PBEsol ΔSCF on r²SCAN+rVV10 geometries gives a Si atom (in BrSi; bonded to Br, and to 4 Mo of the surface) of reacted SiBr4 (split into BrSi (on Mo) and 3 × Br (on Mo)) on clean Mo(110) (adsorption density 0.89 nm⁻²) (remark: not checked against measurements; other products may be lower) a core-level Si 2p3/2 binding-energy shift (relative to Si bonded to 4 Br in gaseous SiBr4, after adding the adsorbate-free surface's work function) of -5.49 eV.

HSE06 ΔSCF on r²SCAN+rVV10 geometries predicts that a Si atom (in a molecule with no bond to the surface; bonded to 3 O and C) of intact adsorbed (3-aminopropyl)triethoxysilane on silylated SiO2 (α-cristobalite, (101) face) with 2.4 –OSi(CH₃)₃ and 2.4 residual OH per nm² (adsorption density 0.61 nm⁻²) (remark: not checked against measurements; one of several forms of this termination) has a core-level Si 2p3/2 binding-energy shift (relative to Si bonded to 3 O and C in gaseous APTES) of -0.34 eV.

PBEsol ΔSCF on r²SCAN+rVV10 geometries predicts that a Si atom (in SiH3; bonded to 3 H, and to O of the surface) of the adsorbed product of the step O-H* + SiH3(NiPr2) → O-SiH3* + HNiPr2 on hydroxyl-covered wurtzite-type ZnO(0001) bearing 5.6 bridge-bonded OH groups per square nanometer (adsorption density 0.92 nm⁻²) (remark: not checked against measurements; the slab has an unscreened polarization field; the product may have lower forms) has a core-level Si 2p3/2 binding-energy shift (relative to Si bonded to 3 H and N in gaseous SiH3(NiPr2)) of -1.88 eV.

r²SCAN ΔSCF on r²SCAN+rVV10 geometries gives a Si atom (in C4H13N2Si; bonded to H and 2 N, and to O of the surface) of the adsorbed product of the step O-H* + SiH(NMe2)3 → O-SiH(NMe2)2* + HNMe2 on OH-terminated m-ZrO2(-111) (4.5 bridging OH nm⁻²) (adsorption density 0.75 nm⁻²) (remark: not checked against measurements; the product may have lower forms) a core-level Si 2p3/2 binding-energy shift (relative to Si bonded to H and 3 N in gaseous SiH(NMe2)3) of -0.14 eV, an initial-state part of the Si 2p3/2 shift (relative to Si bonded to H and 3 N in gaseous SiH(NMe2)3) of 0.88 eV and a final-state (screening) part of the Si 2p3/2 shift (relative to Si bonded to H and 3 N in gaseous SiH(NMe2)3) of -1.02 eV.

r²SCAN ΔSCF on r²SCAN+rVV10 geometries gives a Si atom (bonded to 2 H and 2 I) of intact adsorbed SiH2I2 on pristine (101) facet of anatase TiO2 (adsorption density 0.86 nm⁻²) (remark: not checked against measurements; at best metastable, as a reacted form is lower) a core-level Si 2p3/2 binding-energy shift (relative to Si bonded to 2 H and 2 I in gaseous SiH2I2) of -0.50 eV, an initial-state part of the Si 2p3/2 shift (relative to Si bonded to 2 H and 2 I in gaseous SiH2I2) of 0.59 eV and a final-state (screening) part of the Si 2p3/2 shift (relative to Si bonded to 2 H and 2 I in gaseous SiH2I2) of -1.09 eV.

PBEsol ΔSCF on r²SCAN+rVV10 geometries gives a Si atom (bonded to 3 Cl and Si, and to 2 O of the surface) of intact adsorbed Si2Cl6 on OH-terminated amorphous HfO2 (6.7 OH nm⁻²) (adsorption density 0.84 nm⁻²) (remark: not checked against measurements; one small patch, and a learned potential made the glass; at best metastable, as a reacted form is lower) a core-level Si 2p3/2 binding-energy shift (relative to Si bonded to 3 Cl and Si in gaseous Si2Cl6) of -2.30 eV.

HSE06 ΔSCF on r²SCAN+rVV10 geometries gives a Si atom (in a molecule with no bond to the surface; bonded to N and 3 C) of intact adsorbed SiMe3(NMe2) on hydroxylated α-Al2O3(0001), with 15.3 bridging OH per nm² (coverage 0.73 per nm²) (remark: not checked against measurements) a core-level Si 2p3/2 binding-energy shift (relative to Si bonded to N and 3 C in gaseous SiMe3(NMe2)) of -0.59 eV.

RPBE ΔSCF on r²SCAN+rVV10 geometries gives a Si atom (bonded to 2 C and 2 Cl) of intact adsorbed SiMe2Cl2 on clean Rh(111) (adsorption density 1.01 nm⁻²) (remark: not checked against measurements; at best metastable, as a reacted form is lower) a core-level Si 2p3/2 binding-energy shift (relative to Si bonded to 2 C and 2 Cl in gaseous SiMe2Cl2, after adding the adsorbate-free surface's work function) of -0.84 eV.

PBEsol ΔSCF on r²SCAN+rVV10 geometries gives a Si atom (in ClH2Si; bonded to 2 H and Cl, and to Si of the surface) of reacted SiH2Cl2 (split into ClH2Si (on Si) and Cl (on Si)) on bare Si(111), with adatoms and rest atoms (2×2) (coverage 0.65 per nm²) (remark: not checked against measurements; the real surface's full reconstruction is left out; other products may be lower) a core-level Si 2p3/2 binding-energy shift (relative to Si bonded to 2 H and 2 Cl in gaseous SiH2Cl2) of -3.02 eV.

PBEsol ΔSCF on r²SCAN+rVV10 geometries predicts that a Si atom (bonded to 3 C and N) of intact adsorbed SiMe3(NMe2) on adsorbate-free (100) surface of Si0.5Ge0.5 with p(2×2)-ordered tilted dimers (adsorption density 0.82 nm⁻²) (remark: not checked against measurements; one random arrangement of the alloy) has a core-level Si 2p3/2 binding-energy shift (relative to Si bonded to N and 3 C in gaseous SiMe3(NMe2)) of 0.63 eV.